Calculated properties

r2SCAN+rVV10 gives one CO molecule in Si40C44H60 model of a-SiC:H at 42 at% H (at the migration bottleneck of one glass model, centred 1.23 Å from the nearest atom before gas insertion, tightest contact 1.87 Å from guest C to host H) (remark: the glass is a bond-switching model; for the intact gas, which may also react with the glass) a length of the hop over the barrier of 4.2 Å, a largest net move of an atom of the glass in the hop over the barrier of 1.1 Å, a barrier of that single hop from its shallower side (at coarser settings) of 0.02 eV and a barrier of that single hop from its deeper side (at coarser settings) of 0.95 eV.
r2SCAN+rVV10 predicts that one NH3 molecule in SiO2 (amorphous, ordinary density, from bond switching) (single-cell bottleneck in a ring containing 7 silicon and 7 oxygen atoms, center-to-nearest-atom distance 1.94 Å in the pristine glass, closest approach 1.79 Å between H and O) (remark: the glass is a bond-switching model) has a length of the hop over the barrier of 2.9 Å, a largest net move of an atom of the glass in the hop over the barrier of 0.5 Å, a barrier of that single hop from its shallower side (at coarser settings) of 0.05 eV and a barrier of that single hop from its deeper side (at coarser settings) of 0.42 eV.
r2SCAN+rVV10 gives one Ar atom in BPSG oxide with atomic ratios B/Si = 3/14 and P/Si = 2/14 (simulation cell Si28B6P4O75) (bottleneck of a single cell, ring of 7 Si + 1 B + 8 O, center 1.64 Å from nearest unperturbed host atom, min. contact Ar–B 2.52 Å) (remark: the glass is a bond-switching model) a length of the hop over the barrier of 4.6 Å, a largest net move of an atom of the glass in the hop over the barrier of 1.3 Å, a barrier of that single hop from its shallower side (at coarser settings) of 0.13 eV and a barrier of that single hop from its deeper side (at coarser settings) of 1.32 eV.
r2SCAN+rVV10 predicts that one NO molecule in organosilicate glass (SiCOH) with 25% of its bridges as Si-CH2-Si (Si32C16O48H32 model) (at the diffusion bottleneck of one model cell, within a ring of 7 silicon, 1 carbon and 6 oxygen atoms, centred 2.06 Å from the nearest atom of the undistorted glass, with a closest contact of 2.13 Å between O and H) (remark: the glass is a bond-switching model; the search can miss sites where the gas takes an electron or reacts) has a length of the hop over the barrier of 5.3 Å and a largest net move of an atom of the glass in the hop over the barrier of 1.6 Å.